When the gas-phase protolysis Ni(tmeda)Cl2 + H2O2 → Ni(tmeda)(OOH)Cl + HCl (tmeda: tetramethylethylenediamine) is calculated with collision-limit rate theory on ωB97M-V//ωB97X-D3(BJ) (remark: this method missed its lab check on rates; no saddle was found, and the real rate may be far lower), the log₁₀ of an upper limit to the reaction efficiency per collision at 100 °C in the high-pressure limit is -11.1, the log₁₀ of an upper limit to the reaction efficiency per collision at 200 °C in the high-pressure limit is -8.9, the log₁₀ of an upper limit to the reaction efficiency per collision at 300 °C in the high-pressure limit is -7.5 and the log₁₀ of an upper limit to the reaction efficiency per collision at 400 °C in the high-pressure limit is -6.5. We ran collision-limit rate theory on ωB97M-V//ωB97X-D3(BJ) on the gas-phase ligand-exchange reaction NiCl<sub>2</sub> + Ga(CH<sub>3</sub>)<sub>3</sub> → Ni(CH<sub>3</sub>)Cl + Ga(CH<sub>3</sub>)<sub>2</sub>Cl (remark: not checked against measurements; no saddle was found, and the real rate may be far lower; the pair may be trapped as a complex) and found that its log₁₀ of an upper limit to the reaction efficiency per collision at 100 °C in the high-pressure limit is -0.2, its log₁₀ of an upper limit to the reaction efficiency per collision at 200 °C in the high-pressure limit is -0.1, its log₁₀ of an upper limit to the reaction efficiency per collision at 300 °C in the high-pressure limit is -0.1 and its log₁₀ of an upper limit to the reaction efficiency per collision at 400 °C in the high-pressure limit is -0.1.